Simulation summary

Within SCAN+rVV10, Hf2FeIr in Fm-3m is found to have a computed band-gap energy of 0.00 eV.

KAuAl2O4 in P-6m2 (1 + 1 superlattice) was studied in HSEsol, where its computed band-gap energy equals 2.16 eV.

WCrNi in Imma was studied in GGA-PBEsol, where its computed band-gap energy equals 0.00 eV.

Within r²SCAN, Rh₃Zr₂Hf in Immm is found to have a computed band-gap energy of 0.00 eV.

Within LMBJ, MgCa₂H₆ in P-3m1 is found to have a computed band-gap energy of 3.51 eV.

Within r²SCAN, HfZrTi2Ir2 in Imm2 (1 + 1 superlattice) is found to have a computed band-gap energy of 0.00 eV.

Within GGA-PBEsol, PbRh₅ in Cmmm is found to have a computed band-gap energy of 0.00 eV.

An isolated sheet of HgSnSe₂ (bilayer, parallel stacking, Se above a hollow site) was studied in DFT-LDA, where its computed band-gap energy equals 0.00 eV.

AuAgLa₂O₄ in P-1 (periodic 1/1 multilayer) was studied in PBEsol+D3(BJ), where its computed band-gap energy equals 1.73 eV.

Within HSE, ZnAg₄Sr₂Ge₃ in P-4m2 is found to have a computed band-gap energy of 0.00 eV.

Within HSE, orthorhombic PdGe is found to have a computed band-gap energy of 0.00 eV.

Within r²SCAN, an isolated sheet of NiTe (bilayer, 180° twist, Te above subsurface Te) is found to have a computed band-gap energy of 0.00 eV.

ZrSnSi2O8 in P2/c (2 + 2 superlattice) was studied in HSE, where its computed band-gap energy equals 4.51 eV.

Within DFT-LDA, rock-salt TiN in Fm-3m is found to have a computed band-gap energy of 0.00 eV. Experimentally, TiN (Fm-3m) has a band gap of 0 eV (rock-salt (B1), a metal, no gap).

LiScS2 in P3m1 was studied in revM11, where its computed band-gap energy equals 7.52 eV.

RuCoFeGe in F-43m (periodic 1/1 multilayer) was studied in HSE, where its computed band-gap energy equals 0.00 eV.